orthorhombic MgZnSiO4 (Imma), +0.8% biaxial strain in the (001) plane by PBEsol → energy relative to the unstrained cell 0.693 meV/atom, mean in-plane stress, positive in tension 1.612 GPa
bct Sn (I4/mmm), -3.6% uniaxial strain along [100], other dimensions held by SCAN (remark: doubtful) → energy relative to the unstrained cell 8.734 meV/atom
orthorhombic CdInGaO4 (Imma), -2.25% biaxial strain in the (100) plane, other dimensions held by SevenNet-0 (machine-learned potential) → energy relative to the unstrained cell 15.00 meV/atom, mean in-plane stress, positive in tension -8.583 GPa
calomel (mercury monochloride), +2% biaxial strain in the (100) plane by SevenNet-0+D3(BJ) (machine-learned potential) → energy relative to the unstrained cell 1.668 meV/atom, mean in-plane stress, positive in tension 0.519 GPa
SrSnO3 (R-3), -3% uniaxial strain along [0001] by MACE-MPA-0 (machine-learned potential) → energy relative to the unstrained cell 5.319 meV/atom, uniaxial stress, positive in tension -3.734 GPa
tetragonal Al2Cu (I4/mmm), +1% uniaxial strain along [100] by PBE (remark: doubtful) → energy relative to the unstrained cell 0.575 meV/atom
cotunnite strontium difluoride, +3.6% shear strain between [001] and [010] by revPBE+D3(BJ) → energy relative to the unstrained cell 0.619 meV/atom, shear stress 0.371 GPa
monoclinic LaYTa2O8 (P2), -0.8% uniaxial strain along [001] by SevenNet-l3i5+D3(BJ) (machine-learned potential) → energy relative to the unstrained cell 0.511 meV/atom, uniaxial stress, positive in tension -1.526 GPa
ScAlN2 (P4/mmm), +1.5% biaxial strain in the (100) plane by PET-MAD-S 1.6+D3(BJ) (machine-learned potential) → energy relative to the unstrained cell 7.341 meV/atom, mean in-plane stress, positive in tension 7.801 GPa
monoclinic In3NP2 (Pm), -1.6% biaxial strain in the (001) plane by PET-OMat-S (machine-learned potential) → energy relative to the unstrained cell 5.504 meV/atom, mean in-plane stress, positive in tension -2.468 GPa
rhombohedral ordered Ga0.5Al0.5P (R3m), -2.25% biaxial strain in the (11-20) plane, other dimensions held by PET-MAD-S 1.6 (machine-learned potential) → energy relative to the unstrained cell 12.92 meV/atom, mean in-plane stress, positive in tension -4.804 GPa
K4ZnP2 (R-3m), +1% biaxial strain in the (0001) plane, other dimensions held by CHGNet 0.3.0 (machine-learned potential) → energy relative to the unstrained cell 0.643 meV/atom, mean in-plane stress, positive in tension 0.305 GPa
tetragonal Fe2CoPd (P4/mmm), -3.6% uniaxial strain along [001] by EAM (force field) → energy relative to the unstrained cell -0.291 meV/atom, uniaxial stress, positive in tension 0.480 GPa
trigonal ZrWTi2N4 (P-3m1), +6.75% shear strain between [1-100] and [11-20] by SevenNet-l3i5 (machine-learned potential) → energy relative to the unstrained cell 16.98 meV/atom, shear stress 7.415 GPa
orthorhombic silicon(IV) oxide (Pna2_1), +2.4% uniaxial strain along [010] by PET-OMat-S (machine-learned potential) → energy relative to the unstrained cell 1.582 meV/atom, uniaxial stress, positive in tension 1.369 GPa
rhombohedral ordered AlP0.5As0.5 (R3m), -1% biaxial strain in the (0001) plane by LDA → energy relative to the unstrained cell 2.371 meV/atom, mean in-plane stress, positive in tension -1.841 GPa